clean tungsten (110) surface, reaction [C5H4N]* + Ru(EtCp)2 → EtCp* + [C5H4N]Ru(EtCp)* (Ru(EtCp)2 = bis(ethylcyclopentadienyl)ruthenium) at a full inhibitor layer of pyridine (bound by pyridine → C5H4N* + ½ H2; 4.7 per nm²), 10 Pa gas pressure, 1.48 nm² cell / transition-state theory on r²SCAN+rVV10 (remark: not checked against measurements; from a constrained structure, not a true saddle; the final products' energy is unknown; with estimated vibrations) / log10 of the net rate per site in s⁻¹, ignoring competing reactions (150 °C): -59.7 / log10 of the net rate per site in s⁻¹, ignoring competing reactions (250 °C): -48.6 / log10 of the net rate per site in s⁻¹, ignoring competing reactions (350 °C): -41.1
amorphous SiO2 with 4.1 OH per nm², reaction Mo(CO)6 → Mo(CO)5* + CO at a full inhibitor layer of CF3COOH (bound by CF3COOH + OH* → C2O2F3* + H2O; 3.4 per nm²), less one molecule per cell,, 1.45 nm² cell, gas at 10 Pa / transition-state theory on r²SCAN+rVV10 (remark: not checked against measurements; one patch of a glass that a learned potential made; the slab has a lower form; with estimated vibrations) / log10 of the net rate per site in s⁻¹, ignoring competing reactions (150 °C): -10.1 / log10 of the net rate per site in s⁻¹, ignoring competing reactions (250 °C): -8.2 / log10 of the net rate per site in s⁻¹, ignoring competing reactions (350 °C): -6.9
a-Al2O3 with a surface OH coverage of 7.2 per nm², reaction Mo(CO)6 → Mo(CO)5* + CO at a full inhibitor layer of 1-octanethiol (bound by OctSH + OH* → C8H17S* + H2O; 4.5 per nm²), 10 Pa gas pressure, 1.11 nm² cell / transition-state theory on ωB97M-V//r²SCAN+rVV10 (remark: not checked against measurements; from a constrained structure, not a true saddle; one patch of a glass that a learned potential made; the final products' energy is unknown; the slab has a lower form; with estimated vibrations) / log10 of the net rate per site in s⁻¹, ignoring competing reactions (150 °C): -50.6 / log10 of the net rate per site in s⁻¹, ignoring competing reactions (250 °C): -41.0 / log10 of the net rate per site in s⁻¹, ignoring competing reactions (350 °C): -34.4
a-HfO2 with a surface OH coverage of 6.7 per nm², reaction HfCl4 → HfCl3* + Cl* at a full inhibitor layer of benzenethiol (bound by PhSH + OH* → C6H5S* + H2O; 4.2 per nm²), 10 Pa gas pressure, 1.19 nm² cell / transition-state theory on rev-vdW-DF2//r²SCAN+rVV10 (remark: not checked against measurements; one patch of a glass that a learned potential made; the product can fall back, so it assumes a further step that takes 1 s; with estimated vibrations) / log10 of the net rate per site in s⁻¹, ignoring competing reactions (150 °C): -18.5 / log10 of the net rate per site in s⁻¹, ignoring competing reactions (250 °C): -17.6 / log10 of the net rate per site in s⁻¹, ignoring competing reactions (350 °C): -16.9